Si2CN4 (No. 41); optB88-vdW; atomic volume: 13.2 Å³ per atom
Ti6MoSn (No. 200); DFT-HSE06; density of states within about 0.2 eV of the Fermi energy: 1.044 states/eV per atom
CaRhNiSi2 (I-4m2), +1.2% uniaxial strain along [110]; DFT-r2SCAN; lattice parameter along the a axis: 4.006 Å; length of lattice vector c: 9.926 Å; mass per unit volume: 5.377 g cm⁻³; mean nearest-neighbour (NN) spacing: 2.496 Å; shortest Ni–neighbor distance in the first coordination shell: 2.351 Å; maximum distance from Ni to its first-shell neighbors: 2.351 Å
YLuV2O8 (I-4); DFT-PBEsol; single-crystal elastic constant C13: 105.9 GPa; single-crystal elastic constant C33: 225.8 GPa; single-crystal elastic constant C44: 58.48 GPa; ν (Hill average): 0.327; aggregate compressional wave velocity V_P: 6.334 km/s; v_t (polycrystal): 3.210 km/s